Calculated properties

1. Te in Pm-3m: r²SCAN+rVV10 mean Bader basin volume (Te) 31.9 Å³
2. AcZnTaO₅ in C2/c: DFT-r2SCAN mean Bader basin volume (Zn) 10.9 Å³, mean Bader basin volume (Ac) 21.8 Å³, mean Bader basin volume (Ta) 8.9 Å³, mean Bader basin volume (O) 14.1 Å³
3. NbFe₄Cu in F-43m: DFT-r2SCAN mean Bader basin volume (Nb) 14.2 Å³, mean Bader basin volume (Fe) 12.2 Å³, mean Bader basin volume (Cu) 13.2 Å³
4. beryllium in Im-3m: DFT-r2SCAN mean Bader basin volume (Be) 7.2 Å³
5. Ca₂LaIn₉ in P4/mmm: DFT-r2SCAN mean Bader basin volume (Ca) 14.5 Å³, mean Bader basin volume (La) 23.8 Å³, mean Bader basin volume (In) 29.0 Å³
6. Th(AsO₄)F in C2/m: DFT-r2SCAN mean Bader basin volume (Th) 17.1 Å³, mean Bader basin volume (As) 7.9 Å³, mean Bader basin volume (O) 16.6 Å³, mean Bader basin volume (F) 15.8 Å³
7. Tl₂TcI₂Br₄ in C2/m: r²SCAN+rVV10 mean Bader basin volume (Tl) 30.9 Å³, mean Bader basin volume (Tc) 14.4 Å³, mean Bader basin volume (I) 40.3 Å³, mean Bader basin volume (Br) 32.9 Å³
8. La2Fe3CoSi4 in P-4m2: DFT-r2SCAN mean Bader basin volume (La) 20.4 Å³, mean Bader basin volume (Fe) 13.8 Å³, mean Bader basin volume (Co) 14.2 Å³, mean Bader basin volume (Si) 18.1 Å³